| Compound | Space group | Case | Functional | Remark | Result |
|---|---|---|---|---|---|
| trigonal FeAsO$_3$(SO$_4$) | P-3 | - | r2SCAN+U+rVV10 | - | calculated E$_g$^dir 2.13 eV |
| rhombohedral C$_{51}$O | R3 | - | HSEsol | - | calculated energy band gap 1.73 eV |
| tetragonal NbAs(105) | I4$_1$md | - | r2SCAN+rVV10 | - | γ$_{surf}$ 2.27 J m⁻² |
| Lu2BeS4 | Pnma | - | HSE06 | - | calculated energy band gap 3.45 eV |
| orthorhombic Cs$_2$Pd$_3$Se$_4$ | Fmmm | - | r2SCANh | - | calculated energy band gap 1.81 eV |
| tetragonal Hg$_2$CdZnTe$_4$ | I-42m | - | the study of doping limits (r2SCAN+rVV10, against HSE06's band edges) | - | p-type pinning energy relative to the VBM -0.34 eV; E$_C$ − E$_F$ at the n-type doping limit -0.14 eV |
| Ca5Si2Sb | I4/mcm | - | r²SCAN | the magnetic order is undecided | largest site-resolved magnetic moment 0.05 μ_B; saturation magnetic polarisation J$_s$ 0.05 T; magnitude of the spin polarization at the Fermi level 13 % |
| CsB2C4N | Amm2 | (100) surface | r2SCAN+rVV10 | - | vacuum work function 1.51 eV |
| tetragonal PdPtIn$_2$(111) | P4/mmm | - | r²SCAN | - | vacuum work function 4.51 eV |
| orthorhombic MgW$_2$N$_4$(210) | Pnnm | - | r²SCAN | - | vacuum work function 5.62 eV |
| tetragonal TaSiP | P4/nmm | - | r²SCAN | - | formation energy per atom -0.66 eV per atom |
| triclinic Ca$_4$NiHf$_3$O$_{12}$ | P-1 | element: O | r2SCAN+U | - | surface V_O formation energy -0.36 eV |
| CdZn3TeSe3 | R3m | - | r2SCAN+rVV10 | - | crystallographic density D$_x$ 5.53 g/cm^3; E$_{coh}$ 2.83 eV per atom |
| triclinic MnTi$_3$O$_7$ | P-1 | - | r²SCAN | - | calculated energy band gap 1.21 eV |
| monoclinic Sr$_3$Sn$_2$Se$_5$ | C2/m | neutral selenium monovacancy, selenium-rich environment | r2SCAN+rVV10 | - | energy of formation 3.41 eV |
| rhombohedral LaSb$_3$O$_6$(PO$_4$)$_2$ | R-3m | hydrogen interstitial | the study of a defect in DD-RSH-CAM (with r2SCAN+rVV10's lattice and size correction) | - | DD-RSH-CAM defect formation energy of the +1 hydrogen interstitial at the valence band edge (relative to gaseous H$_2$) -4.45 eV |
| orthorhombic Be$_4$TeSe$_3$ | Pmn2$_1$ | - | DD-r2SCANH with spin-orbit coupling | - | difference between the lowest direct and fundamental band gaps (E$_{dir}$ − E$_g$) in DD-r2SCANH 0.03 eV |
| SrRhO3 | Pnma | (210) surface | r²SCAN | - | γ$_{surf}$ 1.29 J m⁻² |
| rhombohedral Ti$_6$TaRu$_7$(21-34) | R-3 | - | r²SCAN | - | γ$_{surf}$ 2.93 J m⁻² |
| monoclinic NbAs$_2$(20-1) | C2/m | - | r²SCAN | - | γ$_{surf}$ 1.10 J m⁻² |
| orthorhombic ZrIrZn | Cmcm | - | LDA | - | crystallographic density D$_x$ 12.04 g/cm^3; formation energy with respect to competing phases 112 meV/atom; D(E$_F$) 0.31 per eV per atom |
| rhombohedral CsSc$_2$ZrAsTe$_3$ | R3m | - | r²SCAN | - | compression modulus 50 GPa |
| tetragonal SrCu$_2$O$_4$ | P4/mnc | - | HSE06 | - | net magnetic moment μ 0.00 μB per atom |
| LiCu15Zn8Sn8OTe7Se24 | P1 | - | HSEsol | - | net magnetic moment μ 0.00 μB per atom |